First-principles data

We ran r2SCAN+rVV10 on C12H12CuN8 (P-1) and found that its electron DOS mass m$_{de}$ is 9.7 m_0, its N$_{c}$ at 300 K is 7.6e+20 cm⁻³, its energy separation to the next conduction band of the same spin is 0.00 eV, its energy of the opposite-spin conduction band minimum above the CBM is 0.34 eV, its effective hole mass is 12 m_0 and its hole density-of-states effective mass is 10 m_0. We ran DFT (r2SCAN) on Be$_{2}$PN$_{3}$ (Cmc2$_{1}$, No. 36) and found that its electron DOS mass m$_{de}$ is 0.59 m_0, its N$_{c}$ at 300 K is 1.1e+19 cm⁻³, its energy separation between the two lowest conduction bands is 0.30 eV, its effective hole mass is 1.0 m_0, its hole density-of-states effective mass is 1.6 m_0 and its 300 K effective density of valence-band states N$_{V}$ is 5.1e+19 cm⁻³. When SrBi$_{2}$Se$_{4}$ (Cmcm, No. 63) is calculated with r2SCAN+rVV10, the electron DOS mass m$_{de}$ is 0.24 m_0, the N$_{c}$ at 300 K is 2.9e+18 cm⁻³, the energy separation between the two lowest conduction bands is 0.13 eV, the effective hole mass is 0.61 m_0, the hole density-of-states effective mass is 1.7 m_0 and the 300 K effective density of valence-band states N$_{V}$ is 5.8e+19 cm⁻³. We ran DFT (r2SCAN) on Ba$_{2}$CrN$_{3}$ (P$\bar{1}$, No. 2) and found that its electron DOS mass m$_{de}$ is 1.6 m_0, its N$_{c}$ at 300 K is 5.2e+19 cm⁻³, its energy separation between the two lowest conduction bands is 0.58 eV, its effective hole mass is 5.9 m_0, its hole density-of-states effective mass is 11 m_0 and its 300 K effective density of valence-band states N$_{V}$ is 9.1e+20 cm⁻³.